Computed values

Compound; Symmetry; System; Method; Result; lab value
Zr3Se2S4; P-1, triclinic; +1% isotropic strain within the (001) plane; HSE06@PBE; calculated direct gap E_g,dir 2.199 eV; -
titanium mononitride; -; -; GGA-PBEsol; "lattice parameter a 4.205 Å; calculated density 5.529 g/cm3; ⟨d_NN⟩ 2.102 Å; distance from nitrogen to the closest atom in its first coordination shell 2.102 Å; largest N–ligand distance in the first coordination shell 2.102 Å"; a = 4.235 Å (NaCl type), density = 5.4 g/cm³ (cubic (fcc))
TiSiC2; Cm, monoclinic; -; GGA-PBEsol; "lattice parameter a 14.15 Å; cell parameter along the b axis 3.169 Å; unit cell dimension c 6.375 Å; calculated density 3.576 g/cm3; ⟨d_NN⟩ 1.927 Å; β angle of the conventional unit cell 103.0 degrees"; -
MoAlB MAB phase; -; at 15 gigapascals; GGA-PBEsol; N(E) within ~0.2 eV of E_F 0.223 states/eV per atom; -